Calculated properties

| crystal | symmetry | system | method | result |
|---|---|---|---|---|
| Pb2SnGeTe4 | Cm | temperature: 300 | r2SCAN | r2SCAN BTE lattice thermal conductivity along c at room temperature 0.72 W/(m K) |
| (010)-oriented Cs₃Bi₂V₃O₁₂ surface | C2/c, no. 15 | - | r2SCAN | surface energy 0.3 J/m2 |
| (101̄0)-oriented Mn₃N surface | P6₃22, no. 182 | - | r2SCAN | surface energy 1.5 J/m2 |
| Sc₃Zr₂N₅ | R3̄m, no. 166 | - | r2SCAN | atomic volume 12 Å^3/atom |